Computed values

compound	symmetry	method	result
Cs3Ac2PaTe6	C2/m	r²SCAN+rVV10	n(Pa 5f) per atom summed over filled states 2.0; occupied Pa 5f band center relative to the Fermi level -0.62 eV; n(Te 5s) per atom summed over filled states 1.7; occupied Te 5s band center relative to the Fermi level -11.75 eV; n(Te 5p) per atom summed over filled states 4.7; occupied Te 5p band center relative to the Fermi level -3.24 eV
Sc2GaTe	Cmcm	r2SCAN	n(Sc 3d) per atom summed over filled states 1.8; occupied Sc 3d band center relative to the Fermi level -1.92 eV; n(Ga 4s) per atom summed over filled states 1.2; occupied Ga 4s band center relative to the Fermi level -6.38 eV; n(Ga 4p) per atom summed over filled states 2.6; occupied Ga 4p band center relative to the Fermi level -2.19 eV
Ti6PdPt	Pm-3	r2SCAN	n(Ti 3d) per atom summed over filled states 2.9; occupied Ti 3d band center relative to the Fermi level -1.38 eV; n(Pd 4d) per atom summed over filled states 9.1; occupied Pd 4d band center relative to the Fermi level -3.94 eV; n(Pt 5d) per atom summed over filled states 8.8; occupied Pt 5d band center relative to the Fermi level -4.16 eV
Sn2TaNbS4	P-6m2	r2SCAN	n(S 3p) per atom summed over filled states 4.5; occupied S 3p band center relative to the Fermi level -4.08 eV
Na3Ce2YSe6	C2/m	r²SCAN+rVV10	n(Ce 5d) per atom summed over filled states 1.8; n(Ce 4f) per atom summed over filled states 1.2; band center ε_4f − E_VBM of occupied Ce states -0.25 eV; n(Y 4d) per atom summed over filled states 1.7; n(Se 4p) per atom summed over filled states 4.8; band center ε_4p − E_VBM of occupied Se states -2.83 eV
Ba2CuRhO6	C2/m	r2SCAN	n(O 2p) per atom summed over filled states 5.0; occupied O 2p band center relative to the Fermi level -2.82 eV
orthorhombic Pt3Ga2Sb	#63	r2SCAN	n(Pt 5d) per atom summed over filled states 9.0; occupied Pt 5d band center relative to the Fermi level -3.85 eV; n(Ga 4s) per atom summed over filled states 1.3; occupied Ga 4s band center relative to the Fermi level -6.86 eV; n(Ga 4p) per atom summed over filled states 2.0; occupied Ga 4p band center relative to the Fermi level -4.04 eV
CrSi	P4/nmm	r2SCAN	n(Cr 3d) per atom summed over filled states 5.4; occupied Cr 3d band center relative to the Fermi level -2.28 eV; n(Si 3p) per atom summed over filled states 2.7; occupied Si 3p band center relative to the Fermi level -4.90 eV
Ba2Au3In4Ge	P-4m2	r2SCAN	n(In 5p) per atom summed over filled states 2.3; occupied In 5p band center relative to the Fermi level -2.77 eV; n(Ge 4s) per atom summed over filled states 1.5; occupied Ge 4s band center relative to the Fermi level -8.08 eV; n(Ge 4p) per atom summed over filled states 3.0; occupied Ge 4p band center relative to the Fermi level -2.82 eV
monoclinic titanium(III) oxyfluoride (TiOF)	#10	r²SCAN+U	n(Ti 3d) per atom summed over filled states 2.1; band center ε_3d − E_VBM of occupied Ti states -3.94 eV; n(O 2p) per atom summed over filled states 5.0; band center ε_2p − E_VBM of occupied O states -5.23 eV; n(F 2p) per atom summed over filled states 5.6; band center ε_2p − E_VBM of occupied F states -6.72 eV
monoclinic Ba3GeSe4	#6	r²SCAN+rVV10	n(Ba 5p) per atom summed over filled states 6.0; band center ε_5p − E_VBM of occupied Ba states -12.21 eV; n(Ge 4s) per atom summed over filled states 1.8; band center ε_4s − E_VBM of occupied Ge states -6.87 eV; n(Ge 4p) per atom summed over filled states 2.1; n(Se 4p) per atom summed over filled states 5.2
C6H6CdN10O2S	P-1	r²SCAN+rVV10	n(Cd 4d) per atom summed over filled states 10; band center ε_4d − E_VBM of occupied Cd states -6.77 eV; n(C 2p) per atom summed over filled states 2.7; band center ε_2p − E_VBM of occupied C states -5.60 eV; n(O 2p) per atom summed over filled states 4.7; band center ε_2p − E_VBM of occupied O states -5.00 eV
La2ScAl	P4mm	r2SCAN	n(Al 3p) per atom summed over filled states 2.2; occupied Al 3p band center relative to the Fermi level -1.79 eV
orthorhombic Ca3Al2As4	#58	r2SCAN	n(Al 3p) per atom summed over filled states 1.9; n(As 4s) per atom summed over filled states 1.6; band center ε_4s − E_VBM of occupied As states -10.40 eV; n(As 4p) per atom summed over filled states 4.5; band center ε_4p − E_VBM of occupied As states -2.13 eV
monoclinic NaTl2PuCl6	#14	r²SCAN+U	n(Tl 6s) per atom summed over filled states 1.9; band center ε_6s − E_VBM of occupied Tl states -3.83 eV; n(Tl 6p) per atom summed over filled states 0.6; n(Pu 6d) per atom summed over filled states 1.8; n(Pu 5f) per atom summed over filled states 5.2; band center ε_5f − E_VBM of occupied Pu states -0.55 eV
cubic Ba2NpTiO6	#225	r²SCAN+U	n(Ba 5p) per atom summed over filled states 5.9; band center ε_5p − E_VBM of occupied Ba states -12.31 eV; n(Np 6d) per atom summed over filled states 1.5; band center ε_6d − E_VBM of occupied Np states -3.97 eV; n(Np 5f) per atom summed over filled states 3.8; band center ε_5f − E_VBM of occupied Np states -1.05 eV